Simulation summary

Ba1 Ga2 In2 in I4/mmm, tetragonal, (100)-oriented surface, film 7.1 angstroms in thickness by DFT (r2SCAN) → N(E) within ~0.2 eV of EF 0.626 states/eV per atom
Bi3 Se2 Te2 in C2/m, monoclinic by TASK → N(E) within ~0.2 eV of EF 0.327 states/eV per atom
Cr1 Mo4 Nb1 in P4/mmm, tetragonal by DFT-PBEsol → N(E) within ~0.2 eV of EF 0.651 states/eV per atom, GH 104.8 GPa, VRH Young's modulus 277.1 GPa, elastic constant C11 455.9 GPa, elastic constant C12 153.9 GPa, elastic constant C13 164.8 GPa
Ge1 In1 La2 in Amm2, orthorhombic by DFT-PBEsol → N(E) within ~0.2 eV of EF 1.028 states/eV per atom, avg. Fermi velocity vF 2.240 10⁵ m/s, GH 27.31 GPa, VRH Young's modulus 70.82 GPa, ν_VRH 0.297, longitudinal wave speed cL in a polycrystal 3.745 km s⁻¹
Al1 Pt8, (100)-cut slab, slab thickness ca. 8 Å, Miller indices {110} in the underlying cubic lattice, Pd substitution at the outermost Pt positions by hybrid DFT (HSE06) → N(E) within ~0.2 eV of EF 0.862 states/eV per atom
Ag3 In1 Mg2 in P-3m1, trigonal, (11-20)-oriented surface, film 9.4 angstroms in thickness by r2SCAN+D3(BJ)-ATM (remark: doubtful) → N(E) within ~0.2 eV of EF 0.404 states/eV per atom
Mo3 Ta1 Ti2 in P4mm, tetragonal, (110)-oriented surface, film 4.4 angstroms in thickness by DFT (r2SCAN) → N(E) within ~0.2 eV of EF 1.246 states/eV per atom
Co1 Cu2 in P-6m2, hexagonal, (11-20)-oriented surface, film 3.7 angstroms in thickness by DFT (r2SCAN) → N(E) within ~0.2 eV of EF 0.471 states/eV per atom, largest local magnetic moment (spin contribution) 2.083 Bohr magnetons